First-principles data

iron impurity at the CSL Σ3 (112)[1-10] symmetric tilt boundary in face-centred cubic copper, substituting for Cu on the boundary plane, one solute atom per 0.63 nm² by r²SCAN (remark: this method missed its lab check) → impurity segregation energy with respect to the substitutional position in bulk Cu (negative = attractive) 0.00 eV
interfacial Ga in the Cu(111)/Ta-TaN(0001) coincidence interface (Ta-terminated TaN, WC structure type), one solute atom per 0.66 nm², matched at 4:3 surface cells, rotated by 30°, TaN strained by -0.6% and -0.6% by GGA-PBEsol (remark: not checked against measurements; an idealized interface, with no sites tried inside the TaN) → impurity segregation energy from substitutional solution in bulk copper, energetically most favourable site (negative if bound) -0.19 eV